Q: What does transition-state theory on optB88-vdW//r2SCAN+rVV10 (no better than guessing on published processes) give for the initial uptake of TaCl5 after the inhibitor aniline (100 Pa; a full layer wherever it stays) on bare Cu(111) surface relative to amorphous SiO2 with 4.1 OH nm⁻² (precursor at 10 Pa) (remark: r2SCAN+rVV10 missed its lab check on sticking probabilities; first steps on ideal surfaces, not a film's selectivity; one patch of a glass that a learned potential made; the limits are for a further step that takes 1 s or no time; the slab has a lower form; this approach missed its lab check on selectivity)?
A: The log10 uptake-rate ratio, Cu(111) over SiO2, at 250 °C (lower bound) is -4.8, the log10 uptake-rate ratio, Cu(111) over SiO2, at 400 °C (lower bound) is -7.4, the log10 uptake-rate ratio, Cu(111) over SiO2, at 550 °C (lower bound) is -8.9, the upper limit of log10(R_Cu(111)/R_SiO2) for uptake at 250 °C is 0.0, the upper limit of log10(R_Cu(111)/R_SiO2) for uptake at 400 °C is 0.0 and the upper limit of log10(R_Cu(111)/R_SiO2) for uptake at 550 °C is -0.1.